{"formula": "TiN(001)/a-ZrO2/TiN(001) stack with 5.2 extra O atoms per nm²", "case": "Zr atom (bonded to 5 O at 2.06 to 2.33 Å and 2 N at 2.09 to 2.73 Å; bonded to the added N; 2.7 Å into the amorphous ZrO2 from the electrode's outer plane) at N on O's site (2.0 Å into the amorphous ZrO2 from the electrode's outer plane) in a stack", "xc": "LAK ΔSCF on r2SCAN geometries", "remark": "atoms' shifts narrowly missed their lab check; one small model of the interface; the oxide's binding energies are probably too high", "shift in Zr 3d core-electron binding energy (CEBE) on going from ZrF4 gas (vacuum-level zero) to the solid (Fermi-level zero) [eV]": -9.24}